Calculated properties

Y5NiPb3 [P6_3/mcm] | HSE06 hybrid DFT | D(E) averaged from about 0.4 eV below to about 0.4 eV above EF 0.524 states/eV per atom
HfTaFe4 [F-43m], Al substituting for Fe, 1 in 16 | r2SCAN meta-GGA | D(E) averaged from about 0.4 eV below to about 0.4 eV above EF 0.639 states/eV per atom | spin polarization P close to the Fermi level 7.28 % | largest atomic spin magnetic moment 2.373 μ_B
BaAuCu [P-6m2], substitutional Ag impurity at the Au site, 1 out of 8 | r2SCAN+SOC (remark: doubtful) | D(E) averaged from about 0.4 eV below to about 0.4 eV above EF 0.398 states/eV per atom
Mg2RhNiSb2 [C2/c], substitutional Bi impurity at the Sb site, 1 out of 8 | optB86b-vdW | D(E) averaged from about 0.4 eV below to about 0.4 eV above EF 0.572 states/eV per atom
Pt5Ag3 [C2/m], Cu substituting for Ag (site 1 of 2), 1 in 9 | r2SCAN meta-GGA | D(E) averaged from about 0.4 eV below to about 0.4 eV above EF 0.856 states/eV per atom
PtPd9Zn2 [P4/mmm], neutral Pt vacancy, 48-atom cell | DFT (PBEsol) | D(E) averaged from about 0.4 eV below to about 0.4 eV above EF 1.042 states/eV per atom
A15 Nb3Pt [Pm-3n], Be substituting for Pt, 1 in 8 | r2SCAN meta-GGA | D(E) averaged from about 0.4 eV below to about 0.4 eV above EF 0.924 states/eV per atom
Nb3In [P4/mmm] | SOGGA11 | D(E) averaged from about 0.4 eV below to about 0.4 eV above EF 0.644 states/eV per atom